Simulation summary

r²SCAN+rVV10 predicts that a surface Rh atom (bonded to 9 Rh, and to N and Hf of the adsorbate; 0.3 Å above the adsorbate-free surface's top heavy atom; one of 2 alike) beside intact adsorbed HfCp(NMe2)3 on bare Rh(111) slab (adsorption density 1.01 nm⁻²) (remark: partly dissociated, with a bond stretched by over 18%) has a d_min(Rh–Rh) of 2.63 angstrom, a longest Rh–Rh bond length of 2.84 angstrom, a Rh(surface)-N(adsorbate) bond distance of 2.21 angstrom and a Rh(surface)-Hf(adsorbate) bond distance of 2.74 angstrom.